Crystal, Symmetry, Case, Functional, Result
GaSbO4, I41md, "temperature: 300, bands: hse06, carriers: electrons, doping: 19", r2SCAN's bands fitted to HSE06's (with spin-orbit coupling), band gap used in the calculation (HSE06 with spin-orbit coupling) 2.84 eV
Ru2ScGe, Fm-3m, -, r2SCAN, B_0 200 GPa
GaCsSCl2, Immm, (211) face, r2SCAN, surface energy γ 0.08 J/m2
MgSiXe4F14, I4, -, r2SCAN+rVV10, formation enthalpy -1.82 eV per atom
Na3In2Hf4N8F, P-3m1, -, HSE06, formation enthalpy -1.24 eV per atom
Mg2Be4CO4, I4/mmm, -, HSE06, calculated minimum direct band gap 3.37 eV
HgPt2Sb, Pbcm, -, r2SCAN, "ħω_p (r²SCAN) 4.74 eV; ρ(300 K) for 8 nm × 8 nm wire from r2SCAN 34.0 uOhm cm; phonon contribution to the electrical resistivity at 77 K (Ziman formula) 3.54 uOhm cm; τ_Drude (300 K, r2SCAN) 12.8 fs; phonon-limited (1/ρ)(dρ/dT) at T = 300 K from r2SCAN 0.345 % per K; resistivity anisotropy ρ_max/ρ_min (r2SCAN) 1.51"
Nb4As3Se, P-6m2, -, PBEsol, B_0 173 GPa
InMg6NaS8, Fm-3m, "carriers: electrons, per-atom: 0.05", r2SCAN, "superconducting critical temperature T_c with 0.05 added electrons per atom in r2SCAN 0.3 K; T_c (anisotropic, r2SCAN, 0.05 e⁻/atom doping) 1.8 K; λ (r2SCAN, electron doping of 0.05 e/atom) 0.34; ω_log (r2SCAN, electron doping of 0.05 e/atom) 19.1 meV"
NbTi2CN2, P63mc, -, isotropic Eliashberg theory in r2SCAN, T_c (isotropic Migdal–Eliashberg) 15.5 K
CaB6, Pm-3m, -, PBEsol with spin-orbit coupling, "signed inversion gap at the PBEsol level (positive if normal, negative if inverted) -0.22 eV"
InMg4LiSi, P4/mmm, (101) face, r2SCAN, E_vac − E_F 2.78 eV
Tc2AcLaO10, P-4m2, -, r2SCAN, net spin moment 0.00 μ_B/atom
AgBa2Li3Te4, Pmc21, -, an optimally tuned hybrid (PBE-based), tuned fraction of short-range exact exchange 42.7 %; spread Ω of the Wannier function used in the optimal tuning 3.31 Å²
InBiS2, C2/m, -, r2SCAN+rVV10, net spin moment 0.00 μ_B/atom
RuNiLaP2, I-4m2, -, "Meep, on r2SCAN", polarization extinction ratio (PER) of the wire grid at 248 nm 32.2 dB; WGP transmittance at 248 nm 44 %